First-principles data

formula, space group, functional, result, measured
Co₃Ni₂AgSb₆, "R3̄, #148", PBEsol, calculated band gap 0.00 eV, -
Nb₆MoCo, "Pmmm, #47", optB88-vdW, density of states within about 0.2 eV of the Fermi level 0.798 states/eV per atom, -
CaTaO₃, "I4/mcm, #140", PBEsol, density of states within about 0.4 eV of the Fermi level 0.301 states/eV per atom, -
CaIrO3-type Al₂O₃, "Cmcm, #63", MVS, calculated band gap 5.91 eV, "Al2O3 (α, R-3c): band gap 8.8 eV (direct)"